Q: What does r²SCAN + spin-orbit coupling give for MgSn2O3 (Pnma)?
A: The spin splitting ΔE_VB is 0.00 meV, the valence-band spin-splitting coefficient α is 0.00 eV Å, the spin-orbit-induced spin splitting in the conduction band is 0.00 meV and the conduction-band spin-splitting coefficient α is 0.00 eV Å.

Q: What does r²SCAN + spin-orbit coupling give for FrRb2Au3 (P4/mmm)?
A: The spin splitting ΔE_VB is 0.00 meV, the valence-band spin-splitting coefficient α is 0.00 eV Å, the spin-orbit-induced spin splitting in the conduction band is 0.00 meV and the conduction-band spin-splitting coefficient α is 0.00 eV Å.

Task: estimate the r²SCAN + spin-orbit coupling result for SrZrBr6 (C2/m).
Answer: spin splitting ΔE_VB 0.00 meV, valence-band spin-splitting coefficient α 0.00 eV Å, spin-orbit-induced spin splitting in the conduction band 0.00 meV and conduction-band spin-splitting coefficient α 0.00 eV Å

Q: What does r²SCAN + spin-orbit coupling give for C8H8OS2 (P-1)?
A: The spin splitting ΔE_VB is 0.00 meV, the valence-band spin-splitting coefficient α is 0.00 eV Å, the spin-orbit-induced spin splitting in the conduction band is 0.00 meV and the conduction-band spin-splitting coefficient α is 0.00 eV Å.

Task: estimate the r²SCAN + spin-orbit coupling result for LiPbPO4 (Pna2_1).
Answer: spin splitting ΔE_VB 0.00 meV, valence-band spin-splitting coefficient α 0.07 eV Å, spin-orbit-induced spin splitting in the conduction band 0.00 meV and conduction-band spin-splitting coefficient α 0.11 eV Å

Q: What does r²SCAN + spin-orbit coupling give for CoGaO3 (R-3)?
A: The spin splitting ΔE_VB is 0.00 meV, the valence-band spin-splitting coefficient α is 0.00 eV Å, the spin-orbit-induced spin splitting in the conduction band is 0.00 meV and the conduction-band spin-splitting coefficient α is 0.00 eV Å.

Task: estimate the r²SCAN + spin-orbit coupling result for YInSnCl6 (P312).
Answer: spin splitting ΔE_VB 5 meV, valence-band spin-splitting coefficient α 0.06 eV Å and spin-orbit-induced spin splitting in the conduction band 220 meV

Task: estimate the r²SCAN + spin-orbit coupling result for boron carbide (Cm).
Answer: spin splitting ΔE_VB 0.00 meV and spin-orbit-induced spin splitting in the conduction band 0.00 meV